We ran HSE06 on r²SCAN+rVV10 geometries on a free-standing (011) film of 8 cation layers cut from polar orthorhombic (Pca21) ZrO2 (polar axis c, with 2 × (OH⁻ added on the positive face and H⁺ added on the negative face) per 38 Å² cell) (remark: not checked against measurements; the bare film is only metastable; it may have no barrier to the lower form; sensitive to the arrangement of H; only metastable) and found that its change in ionisation energy from the bare film (from the bulk band edge, mean of both faces) is -0.71 eV.
We ran HSE on a Tc-on-In substitution in indium monophosphide (InP) (most favourable atomic arrangement for each defect charge) and found that its isotropic principal value of the elastic dipole (positive if it expands the crystal) (charge +1, Fermi level at the valence band top) is -5.4 eV.
We ran rev-vdW-DF2 on 4-atom In cluster on a free-standing MoS₂ monolayer with 1/16 of the top-layer S atoms removed (not reacted with the substrate) (remark: the same calculation in r2SCAN+rVV10 missed its lab check; the flat form isn't level) and found that its energy of the heaped or upright form less the flat-lying form is 0.26 eV.
We ran dielectric-dependent range-separated hybrid r²SCAN on vanadium on Ti's site in free-standing monolayer TiS3 (remark: such values missed their lab check) and found that its transition level above valence band (0/-1) is 1.52 eV, its transition level below conduction band (0/-1) is -0.02 eV and its transition level relative to the vacuum level (0/-1) is -4.50 eV.
We ran r²SCAN on an In atom (bonded to 5 O; 3.15 Å from the defect) at interstitial H (charge -1; as a hydroxyl; nearest metals Ga at 2.6 Å, In at 2.6 Å, In at 2.6 Å, Ga at 3.1 Å and In at 3.2 Å) in amorphous In-Ga oxide (In:Ga = 1:1) (remark: not checked against measurements; a learned potential made the glass; it may ionize in a larger cell; metals trap two of the electrons, and in HSE06 such forms are almost never as stable as charge +1; includes a lasting rearrangement of the glass; without the cell's charged background, about 0.2 eV higher per unit of positive charge; with the core hole its sign may differ) and found that its initial-state In 1s binding-energy shift (relative to its element's mean in the defect-free film) is 0.09 eV and its initial-state In 1s binding-energy shift (relative to the same atom without the defect) is -0.08 eV.
When the band of the Si-O stretch of OH bonded to Si (mixed with the bend of OH bonded to Si; motion of the slab's own bonds; 5 modes per cell) at the reacting site before the step Zn-O-H* + HfCl4 → Zn-O-HfCl3* + HCl (earlier: ZnMe2 binds at O-H and loses Me as CH4, then H2O replaces the grafted group's Me with OH, releasing CH4) on α-cristobalite SiO₂(101) slab bearing 4.9 single silanols (≡Si-OH) per square nanometer of surface (1.6 nm² per periodic cell) is calculated with r²SCAN+rVV10, the mean length of the stretching bonds is 1.624 Å, the Cartesian force constant between the bond's two atoms (along the bond) is 27.1 eV/Å² and the share of the named motion in the band is 63 %.
We ran HSE on N on O's site next to Zr on Hf's site in monoclinic HfO2 [P21/c] (charge +2, spin 1/2, on the O site with 3 Hf at a mean 2.08 Å, about C1 symmetry, nucleus: N with 1 O at 1.38 Å, 1 Zr at 2.15 Å and 1 Hf at 2.24 Å, part of the defect and with the most spin) and found that its isotropic ¹⁴N hyperfine coupling a is 34.1 MHz, its axial ¹⁴N hyperfine coupling b (A∥ = a + 2b) is 40.1 MHz, its quadrupole coupling eQVzz/h of ¹⁴N is -6.93 MHz, its field-gradient asymmetry η is 0.52, its net spin on the atom (in its Voronoi cell) is 0.780 electrons and its net s spin on the atom (in its PAW sphere) is 0.022 electrons.
When a surface Cl atom (bonded to Si of the adsorbate; 3.6 Å above the adsorbate-free surface's top heavy atom) beside reacted Si2H6 (split into ClH3Si (with Cl from the slab, with no bond to the surface) and SiH3 (on Ge)) on Si0.5Ge0.5(100)-(2×1), with one Cl on each dimer atom (coverage 0.82 per nm²) is calculated with r²SCAN on r²SCAN+rVV10 geometries (remark: one random arrangement of the alloy; other products may be lower), the Bader charge of Cl (ground state) is -0.77 e and the Bader charge of Cl (with the core hole, counting its charge) is 0.03 e.
We ran RPBE//r²SCAN+rVV10 on the reaction Al(CH3)3(g) → Al(CH3)2* + CH3* (dissociative adsorption; Al(CH3)2 goes to the P atom and CH3 to the Ga atom) at the two atoms of one dimer (bare Ga and bare P) on clean (2×4)-reconstructed (001) surface of GaP with mixed dimers (in-plane supercell area 2.36 nm²) (remark: not checked against measurements) and found that its adsorption energy before reaction (negative if bound) is -0.54 eV and its reaction energy (from the separated reactants to the product) is -0.59 eV.
We ran HSE on a Si-on-Al substitution complexed with a C-on-N substitution in aluminium nitride (AlN) (charge +1, spin 1/2, about Cs symmetry, nucleus: N with 4 Al at 1.87 to 1.93 Å, 3.07 Å from the atom with the most spin) and found that its isotropic ¹⁴N hyperfine coupling a is 6.74 MHz, its axial ¹⁴N hyperfine coupling b (A∥ = a + 2b) is 3.62 MHz, its quadrupole coupling eQVzz/h of ¹⁴N is 0.52 MHz, its field-gradient asymmetry η is 0.40, its net spin on the atom (in its Voronoi cell) is 0.066 electrons and its net s spin on the atom (in its PAW sphere) is 0.003 electrons.
We ran LAK on r²SCAN geometries on an O atom (bonded to 4 Zn at 1.91 to 1.98 Å) in In-Zn-O in the amorphous phase (In:Zn at. ratio 1:5) (sample 3, generated by quenching, no defect introduced) (remark: such values missed their lab check; a learned potential made the glass) and found that its quadrupole coupling C_Q of ¹⁷O is 1.55 MHz.
We ran G0W0@ωB97X-D3(BJ)//ωB97X-D3(BJ) on gaseous GaMe2I (name: iododimethylgallium) (remark: not checked against measurements) and found that its binding energy of occupied level 8 (counted from the highest, with levels of like energy grouped) is 22.3 eV and its binding energy of occupied level 9 (counted from the highest, with levels of like energy grouped) is 26.4 eV.
We ran HSE on substitutional F on the O site in amorphous Ga-Zn-O (Ga:Zn = 1:1) (mean over 5 sites with 1 Ga + 1 Zn around the defect's anion) (remark: a learned potential made the glass; not checked against measurements; a lower hop is often missed; one hop doesn't show how mobile it is) and found that its lowest single-hop barrier (charge +1, F moves to another place) is 1.54 eV.
When *CH₃CNCH₃ → *CH₃CNCH₂ + *H on the Co/Si-terminated CoSi₂(110) facet is calculated with optB88-vdW//rev-vdW-DF2 (remark: the same calculation in rev-vdW-DF2 missed its lab check), the activation barrier from the adsorbed reactant is 1.23 eV.
When a C-on-Al substitution in corundum (aluminum(III) oxide) (spin magnetic moments of 2 and 1 μB in charge states +3 and +2, respectively) is calculated with DD-r²SCAN (remark: such values missed their lab check), the emission width at 0 K (electron capture at charge +3) is 0.79 eV.
We ran r²SCAN+rVV10 on a single O atom on a pristine freestanding 1H-WSe₂ monolayer (remark: barely checked against measurements; a lower site may be missing) and found that its binding energy (at its deepest site, against the free atom, positive if bound) is 3.08 eV and its energy relative to ½ O2 (at its deepest site) is -0.28 eV.
We ran GGA-PBEsol on Au diffusion along the coincidence interface of Ir(111) with O-terminated α-quartz SiO₂(0001) (lattices matched 13:4 by surface cells, in-plane rotation 13.9°, SiO₂ lattice strained to fit by -0.4% and -0.4%) (remark: the same calculation in r2SCAN missed its lab check; an idealized interface; may depend on the cell's width) and found that its activation energy including any defect formation (along [-101]) is 2.65 eV, its activation energy including any defect formation (along [1-21]) is 2.65 eV, its activation energy in the easiest direction minus the bulk's is -1.69 eV and its activation energy in the easiest direction minus the bulk's, plus the segregation energy is -3.18 eV.
We ran GGA-PBEsol on the band of the symmetric C-H stretch of CH3 bonded to C (2 modes per cell) at the reacting site before the step O-AlMe(OiPr)* + H2O → O-Al(OH)(OiPr)* + CH4 (earlier: AlMe2(OiPr) monomer binds at O-H and loses Me as CH4) on amorphous InGaZnO₄ with a surface OH density of 6.9 nm⁻² (1.2 nm² per periodic cell) (remark: one small patch, and a learned potential made the glass) and found that its mean length of the stretching bonds is 1.104 Å.
When one impact of a neutral 75 eV Ar atom on bare Cu(111) surface (at normal incidence, aiming point 0.1 Å from the center of the largest gap between surface atoms, line of incidence 1.36 and 1.47 Å from two surface Cu atoms, substrate at 0 K, depths relative to the highest substrate atom, positive into the substrate) is calculated with r²SCAN molecular dynamics (remark: one trajectory, not a mean), the depth of the projectile (at 22.7 fs) is 0.16 Å, the depth of the projectile (at 27.3 fs) is 0.81 Å, the depth of the projectile (at 48.4 fs) is 2.90 Å, the depth of the projectile (at 137.6 fs) is 0.63 Å, the depth of the projectile (at 243 fs) is -2.52 Å and the depth of the projectile (at 303.9 fs) is -5.05 Å.
We ran ωB97X-D3(BJ) on the transition state for the gas-phase protolysis reaction Ga(C₂H₅)₂I + HI → Ga(C₂H₅)I₂ + C₂H₆ (singlet PES) and found that its H-C distance (forming bond) is 1.63 Å and its H-C Mayer bond order (forming bond) is 0.19.
We ran BEEF-vdW on rescaled rev-vdW-DF2 geometries on O diffusion into the Si-terminated PtSi(011) surface (b < a < c, O coverage 1.3 nm⁻², from the lowest-energy adsorption site to the lowest-energy site at depth ≤ 2.37 Å) (remark: not checked against measurements; metastable, as a structure with a displaced host atom lies lower; the saddle leads to a state with a displaced host atom) and found that its overall barrier (without zero-point energy) is 2.70 eV.
We ran r²SCAN+rVV10 on a (001)-oriented SrTiO₃/CaTiO₃ perovskite superlattice (alternating 1 and 3 cation layers, stress-free, SG Pmc2₁ (No. 26), pseudocubic a ≤ b) (remark: this method missed its lab check; omits the quantum motion that keeps real SrTiO3 non-polar) and found that its soft-mode frequency along a is 74 cm-1, its soft-mode frequency along b is 74 cm-1, its soft-mode frequency along c is 83 cm-1, its soft-mode share of the ionic permittivity along a is 0.22, its soft-mode share of the ionic permittivity along b is 0.22 and its soft-mode share of the ionic permittivity along c is 0.94.
When the reaction N-H* + GeH4 → N-GeH3* + H2 (first ligand exchange) on NH₂/NH-terminated β-Si₃N₄(0001) (6.0 and 6.0 nm⁻², respectively) (A_cell = 1.50 nm²) is calculated with r²SCAN+rVV10 (remark: not checked against measurements), the adsorption energy before reaction (negative if bound) is -0.24 eV, the reaction energy (from the separated reactants to the separated products) is 0.00 eV, the reaction energy (from the separated reactants to the adsorbed products, before desorption) is -0.06 eV and the desorption energy of the gaseous product is 0.06 eV.
We ran r²SCAN+rVV10 on tungsten(IV) sulfide (WS₂) [P6₃/mmc] (2H, relaxed (pure) shear in the (10-10)[-12-10] system) and found that its true shear stress (at 1.4% shear strain) is 1.38 GPa, its true shear stress (at 3.5% shear strain) is 3.41 GPa, its true shear stress (at 7% shear strain) is 6.59 GPa and its true shear stress (at 10.5% shear strain) is 9.34 GPa.